Computed values

According to LAK, NaLiTaNbS6 in R3, #146 has a mean electron mass of 0.66 m_e. At the PBEsol level, RbBSe3 in P21/c, #14 shows a mean electron mass of 0.89 m_e. At the PBEsol level, AgInBr4 in P21/c, #14 shows a mean electron mass of 0.95 m_e. According to r2SCAN, Zr4Se3S5 in P1, #1 has a mean electron mass of 0.76 m_e. According to LDA, a freestanding sheet of In2TeSe in P63mc, #186 (1L) has a mean electron mass of 0.16 m_e. At the PBEsol level, AlGa2As3 in Cmc21, #36 shows a mean electron mass of 0.06 m_e. At the r2SCAN+D3(BJ) level, β-indium(II) selenide shows a mean electron mass of 0.12 m_e. As measured, InSe (phase not stated) has an electron mass of 0.143 m_e. According to rev-vdW-DF2, a freestanding sheet of 4H-gallium monoselenide (2-layer stack) has a mean electron mass of 0.13 m_e. According to r2SCAN+rVV10, SnPtS4 in P2/m has a mean electron mass of 0.48 m_e. At the PBE level, BaSrZrTiO6 in Pmmm, #47 shows a mean electron mass of 0.64 m_e. According to GLLB-SC, Sb4S3Se3 in Pmn21, #31 has a mean electron mass of 0.43 m_e. At the PBEsol level, SnGeSi2O8 in P1, #1 shows a mean electron mass of 0.59 m_e.